First-principles data

Co$_{13}$Fe$_{2}$ (No. 12)
functional: r2SCAN
magnetic moment: 1.9 μ_B/atom

As$_{3}$Mg$_{2}$PSn$_{2}$ (No. 5), Fe interstitial defect
functional: r2SCAN+rVV10
change in cell volume induced by one extra iron atom: 17.9 Å3
total magnetic moment of the cell with one extra Fe atom relative to the pristine cell: 2.13 Bohr magnetons

Ag$_{2}$HgSSe$_{3}$Sn (No. 8), (11$\bar{2}$) surface
functional: HSE06, as a correction to r2SCAN+rVV10
ionisation energy calculated with HSE06: 5.80 eV
electron affinity (EA) from the HSE06 hybrid functional: 5.19 eV

Ca$_{3}$Pd$_{2}$Zn$_{9}$ (No. 71)
functional: r2SCAN
B$_{0}$: 71 GPa

ullmannite-type BiIrS
functional: HSE06
theoretical smallest direct gap: 1.80 eV
theoretical fundamental gap including spin–orbit effects: 1.27 eV
calculated density: 12.39 g/cc
energy relative to the most stable decomposition products: -27 meV atom⁻¹
experimental value: density = 12.41 g/cm³ (pyrite type, 298 K, ordered, X-ray density)

HgS$_{3}$Zn$_{2}$ (No. 43)
functional: r2SCAN+rVV10
B$_{0}$: 74 GPa

In$_{5}$Lu$_{6}$O$_{18}$Sb (No. 8)
functional: r2SCANh
theoretical smallest direct gap: 2.38 eV
calculated density: 8.28 g/cc
energy relative to the most stable decomposition products: 81 meV atom⁻¹

Mg$_{3}$O$_{6}$Te (No. 148), gap: HSE06, wavelength: 589, thickness: 500
functional: r2SCAN with independent particles and HSE06's gap, where absorption reaches 1 per μm
remark: by direct transitions alone, 0.45 eV above the indirect gap
absorption onset (α = 1 μm⁻¹): 5.63 eV

Ba7Mg2Mn3V2O20 (R-3m)
functional: r2SCAN+U
formation enthalpy: -2.8 eV/atom

B$_{31}$CY$_{8}$ (No. 44), no spin
functional: r2SCAN
calculated density: 4.38 g/cc
cohesive energy (E$_{coh}$): 6.45 eV/atom
N(E$_{F}$): 0.103 per eV per atom

double perovskite Ba$_{2}$MgO$_{6}$W (No. 225)
functional: r2SCAN+U, scaled to measurement
Mn²⁺ luminescence energy from r2SCAN+U: 1.66 eV

O$_{7}$Sr$_{2}$Ta$_{2}$ (No. 63)
functional: HSE06
theoretical smallest direct gap: 4.50 eV
theoretical fundamental gap including spin–orbit effects: 4.47 eV
calculated density: 6.99 g/cc
energy relative to the most stable decomposition products: -21 meV atom⁻¹
experimental value: band gap = 4.5 eV

HfMoO$_{5}$ (No. 15)
functional: HSE06
theoretical smallest direct gap: 3.73 eV
theoretical fundamental gap including spin–orbit effects: 3.66 eV
calculated density: 4.89 g/cc
energy relative to the most stable decomposition products: 88 meV atom⁻¹

BeCoTa$_{4}$ (No. 124), (211) surface
functional: the study of adsorption in HSE06+D4 (starting from r2SCAN's structures)
O adsorption energy (HSE06+D4): -2.95 eV

CuGaHg$_{2}$Se$_{4}$ (No. 121)
functional: r2SCAN
magnetic moment: 0.0 μ_B/atom

Y4PtS2 (R-3m)
functional: r2SCAN+rVV10
average volume per atom: 24 Å³ per atom

spinel Al$_{2}$CdSe$_{4}$
functional: r2SCAN
formation energy E$_{f}$ of the most favorable swap defect between two different elements: 0.50 eV

CaMn4Al8 (I4/mmm)
functional: r2SCAN
current spin polarization P (majority minus minority): 0.00 %
minimum plasma frequency over all directions: 1.60 eV
max. eigenvalue of the ω$_{p}$ tensor: 1.69 eV
ρλ figure of merit: 38.3 10⁻¹⁶ Ω m²
ρ$_{0λ}$ along the optimal transport axis: 37.4 10⁻¹⁶ Ω m²
resistivity scaling figure of merit ρ$_{0}$ × λ (worst axis): 40.2 10⁻¹⁶ Ω m²

Sr2Nb2O7 (Cmc21)
functional: HSE06
theoretical smallest direct gap: 4.41 eV
experimental value: band gap = 4.1 eV ((110) layered perovskite)

CoGa$_{5}$U (No. 123), (001) surface
functional: r2SCAN
r²SCAN adsorption energy of CH$_{3}$: 0.83 eV

CuPdSr (No. 74), (013) surface
functional: r2SCAN
surface formation energy: 0.8 J m-2

Ba$_{4}$Nb$_{2}$O$_{9}$ (No. 176), (10$\bar{1}$0) surface
functional: r2SCAN
surface formation energy: 0.8 J m-2

ScInF6 (R-3)
functional: r2SCAN
G: 23 GPa
Young's modulus of elasticity: 43 GPa

MoO$_{36}$W$_{11}$ (No. 1)
functional: r2SCAN+rVV10
average volume per atom: 13 Å³ per atom